Calculated properties

Compound & Space group & System & Functional & Remark & Result \\
\hline
LiBiO3 & R-3c & on the lattice of LiNbO3 & DFT-PBE & - & ⟨d_NN⟩ 1.846 Å; average nearest-neighbor distance at the 6-coordinate Bi site 2.065 Å \\
WMoGeSi3 & P4mm & biaxially strained by +2% in the (001) plane, cell otherwise fixed & DFT (r2SCAN) & - & ⟨d_NN⟩ 2.589 Å; shortest bond length from Si to its first coordination sphere 2.552 Å; longest Si bond length in the first coordination shell 2.763 Å \\
SnS & - & sheet & DFT (LDA) & - & ⟨d_NN⟩ 2.672 Å; distance between the outermost atomic planes 2.366 Å; lattice constant a 4.792 Å; average nearest-neighbor distance at the 4-coordinate S site 2.672 Å \\
SnSe & - & atomically thin sheet & DFT-PBE & - & ⟨d_NN⟩ 2.861 Å; distance between the outermost atomic planes 2.480 Å; lattice constant a 5.157 Å; average nearest-neighbor distance at the 4-coordinate Se site 2.861 Å \\
InAl5N6 & P3m1 & under +5.4% shear between [0001] and [11-20] & DFT-PBEsol & - & ⟨d_NN⟩ 1.907 Å; shortest bond length from N to its first coordination sphere 1.877 Å; longest N bond length in the first coordination shell 2.065 Å \\
In4PAsSb2 & R3m & under +4.5% shear between [1-100] and [0001] & DFT-PBEsol & - & ⟨d_NN⟩ 2.664 Å; shortest bond length from P to its first coordination sphere 2.544 Å; longest P bond length in the first coordination shell 2.653 Å \\
MgCu2SnTe4 & I-4 & -1.5% [001] uniaxial strain, lateral dimensions fixed & DFT-PBEsol & - & ⟨d_NN⟩ 2.595 Å; shortest bond length from Sn to its first coordination sphere 2.798 Å; longest Sn bond length in the first coordination shell 2.798 Å \\
face-centered cubic Cd & - & - & DFT-PBE & doubtful & ⟨d_NN⟩ 3.174 Å; lattice constant a 4.488 Å; average nearest-neighbor distance at the 12-coordinate Cd site 3.174 Å \\
AuIn2Sn2 & I4/mmm & on the lattice of CuIn2Sn2 & DFT-PBEsol & - & ⟨d_NN⟩ 3.049 Å; average nearest-neighbor distance at the 12-coordinate Au site 3.038 Å \\
Ta3NbV2N6 & P321 & +1.6% biaxial strain in the (0001) plane, other dimensions held & DFT-PBEsol & - & ⟨d_NN⟩ 2.068 Å; shortest bond length from V to its first coordination sphere 2.118 Å; longest V bond length in the first coordination shell 2.130 Å \\
ScTaSe2Te2 & P3m1 & +2% [11-20] uniaxial strain, lateral dimensions fixed & PBE+D3(BJ) & - & ⟨d_NN⟩ 2.702 Å; shortest bond length from Sc to its first coordination sphere 2.576 Å; longest Sc bond length in the first coordination shell 2.579 Å \\
Sn5SSe2Te2 & Cm & keeping the Ge5SSe2Te2 lattice & DFT-PBEsol & - & ⟨d_NN⟩ 2.825 Å; mean first-shell distance at the Sn site 2.857 Å \\
Pb6OSe5 & C2/m & keeping the Pb6OS5 lattice & DFT-PBE & - & ⟨d_NN⟩ 2.833 Å; average nearest-neighbor distance at the 6-coordinate Se site 3.006 Å \\
Ba4AlFeNb2O12 & Amm2 & +4.5% [010] uniaxial strain, lateral dimensions fixed & DFT-PBE & - & ⟨d_NN⟩ 2.134 Å; shortest bond length from Ba to its first coordination sphere 2.755 Å \\
ordered Ba0.5Ca0.5O & P4/mmm & keeping the BaSrO2 lattice & DFT-PBE & - & ⟨d_NN⟩ 2.714 Å; average nearest-neighbor distance at the 6-coordinate Ca site 2.717 Å \\
GaAlP2 & P-4m2 & on the lattice of GaAlAs2 & DFT-PBEsol & - & ⟨d_NN⟩ 2.455 Å; average nearest-neighbor distance at the 4-coordinate P site 2.456 Å \\
Zr2SSe3 & - & sheet, on the lattice of Mo2SSe3 & DFT-PBE & - & ⟨d_NN⟩ 2.534 Å; distance between the outermost atomic planes 3.699 Å; average nearest-neighbor distance at the 6-coordinate Zr site 2.619 Å \\
ordered Hf0.5Ti0.5O2 & Cmmm & keeping the GeTiO4 lattice & DFT-PBEsol & - & ⟨d_NN⟩ 1.893 Å; average nearest-neighbor distance at the 6-coordinate Hf site 1.987 Å \\
ordered Sn0.125Si0.875 & Pm & keeping the GeSi7 lattice & DFT-PBE & - & ⟨d_NN⟩ 2.345 Å; average nearest-neighbor distance at the 4-coordinate Sn site 2.513 Å \\
Pb2HfNbO6 & I4mm & on the lattice of Pb2HfTiO6 & DFT-PBEsol & - & ⟨d_NN⟩ 2.138 Å; average nearest-neighbor distance at the 6-coordinate Nb site 1.985 Å \\
ordered In1.5Ga0.5O3 & R3 & under +1.2% shear between [0001] and [11-20] & DFT-PBE & - & ⟨d_NN⟩ 2.076 Å; shortest bond length from In to its first coordination sphere 2.129 Å; longest In bond length in the first coordination shell 2.320 Å \\
GeSi7C8 & Pm & on the lattice of SnSi7C8 & DFT (r2SCAN) & - & ⟨d_NN⟩ 1.914 Å; average nearest-neighbor distance at the 4-coordinate Ge site 1.975 Å \\
CdBi2S4 & - & atomically thin sheet & DFT-PBEsol & - & ⟨d_NN⟩ 2.709 Å; distance between the outermost atomic planes 9.568 Å; lattice constant a 3.963 Å; average nearest-neighbor distance at the 6-coordinate Cd site 2.714 Å \\
ZrH & P4_2/mmc & keeping the TiH lattice & DFT-PBE & - & ⟨d_NN⟩ 1.869 Å; average nearest-neighbor distance at the 4-coordinate Zr site 1.869 Å \\
Mg3CdZn2S6 & P3m1 & keeping the Mg3CdZn2Se6 lattice & DFT-PBE & - & ⟨d_NN⟩ 2.538 Å; average nearest-neighbor distance at the 4-coordinate S site 2.575 Å \\
YSc4GaN6 & C2 & on the lattice of YSc4InN6 & DFT-PBE & - & ⟨d_NN⟩ 2.253 Å; average nearest-neighbor distance at the 6-coordinate Ga site 2.312 Å \\
AuCo2BiO4 & C2/m & -3% biaxial strain in the (001) plane, other dimensions held & DFT-PBEsol & - & ⟨d_NN⟩ 1.979 Å; shortest bond length from Bi to its first coordination sphere 2.263 Å; longest Bi bond length in the first coordination shell 2.263 Å \\
HfTaNb2N4 & P3m1 & on the lattice of TiTaNb2N4 & DFT (r2SCAN) & - & ⟨d_NN⟩ 2.199 Å; average nearest-neighbor distance at the 6-coordinate Hf site 2.240 Å \\
monoclinic NaOH & - & biaxially strained by +2.25% in the (010) plane, cell otherwise fixed & DFT-PBEsol & - & ⟨d_NN⟩ 1.421 Å; shortest bond length from H to its first coordination sphere 0.978 Å; longest H bond length in the first coordination shell 0.978 Å \\
NaLiBa2Sb2 & P-62m & keeping the NaLiBa2Bi2 lattice & DFT-PBE & - & ⟨d_NN⟩ 3.341 Å; average nearest-neighbor distance at the 9-coordinate Sb site 3.478 Å \\
ScHf2Nb & Pmm2 & biaxially strained by +1.5% in the (001) plane, cell otherwise fixed & DFT-PBE & - & ⟨d_NN⟩ 3.087 Å; shortest bond length from Hf to its first coordination sphere 3.060 Å; longest Hf bond length in the first coordination shell 3.290 Å \\
PbTiCl3I3 & - & atomically thin sheet, -1.6% in-plane biaxial strain & DFT-PBEsol & - & ⟨d_NN⟩ 2.569 Å; distance between the outermost atomic planes 3.001 Å; shortest bond length from Cl to its first coordination sphere 2.277 Å; longest Cl bond length in the first coordination shell 2.277 Å \\